{"formula": "zinc-blende SiC", "case": "Pt_C center, defect charge +2, concentration 1e20 cm⁻³, carrier-phonon scattering not included", "xc": "r2SCAN + T-matrix and Boltzmann transport", "remark": "this method missed its lab check on dopants that give free carriers; the defect's scattering is probably a little low", "reduction in lattice thermal conductivity at 300 K [%]": 67, "thermal resistivity increment ΔW (300 K) [m K/kW]": 4.0}